LDA on PBEsol geometries gives randomly distributed Si_Ta substitutional defects in cubic C1 Ta1 in No. 225 (12.0 defects per 100 lattice sites, i.e. 24% of the Ta sublattice) an electronic density of states at the Fermi energy, N(E_F) of 0.28 states/(eV atom). PBEsol gives the molybdenum self-interstitial in cubic Al1 Mo3 in No. 223 (remark: not checked against measurements) an effective formation energy at 300 °C and exact stoichiometry of 7.61 eV.